Simulation summary

Formula, System, Theory, Remark, Result
"initially clean, unterminated 4H-SiC(11-20) after adsorbing 3.7 nm⁻² of I", lateral cell area of 1.07 nm², r2SCAN+rVV10, -, "mean net atomic charge (Bader) before modification, surface Si that gains 1 added I neighbors 2.76 e; q_Si from Bader analysis, averaged over surface Si with 1 bonded added I, after modification 2.74 e; avg. Si-C back bond length, surface before modification, intact bonds, surface Si with 1 added I 1.796 Å; mean d(Si–C) of intact back bonds, post-modification, surface Si with 1 added I 1.866 Å"
atomistic model 2 of the all-amorphous SiO2-on-InGaZnO4 stack, "O atom (bonded to 1 H at 0.97 Å, 1 Si at 1.69 Å and 1 In at 2.25 Å; bonded to the added H; 0.8 Å into the amorphous SiO2 from the interface) at N on O's site with added H (charge +5; spin moment 1 μB; 0.9 Å into the amorphous InGaZnO4 from the interface) in a stack", hybrid DFT (HSE06), one small model of the interface; includes a wider rearrangement of the stack; an unsure alignment; atoms move off their sites, O IAO charge (ground state) -0.77 e
reaction AlCpI2* → AlI2* + (Cp)* on Al/Ir-terminated IrAl(110), -, optB88-vdW//rev-vdW-DF2, "the same calculation in rev-vdW-DF2 missed its lab check; an adsorbate's ring lies on the surface, and has nearly left its metal; further bonds break past the saddle", "forward barrier Ea,fwd, referenced to the adsorbed reactant 0.67 eV"
amorphous Ga-Zn-O with Ga:Zn = 1:5, "Zn atom (bonded to 4 O; 2.56 Å from the defect) at an O vacancy holding two H (charge +2; as one H on metal and a hydroxyl; the missing O was bonded to 4 Zn; nearest metals Zn at 1.9 Å, Zn at 1.9 Å, Zn at 2.3 Å, Zn at 2.9 Å and Zn at 3.1 Å)", DFT (r2SCAN), such values missed their lab check; a learned potential made the glass, ⁶⁷Zn quadrupole coupling constant (C_Q) 25.0 MHz; asymmetry parameter of the nuclear quadrupole interaction 0.53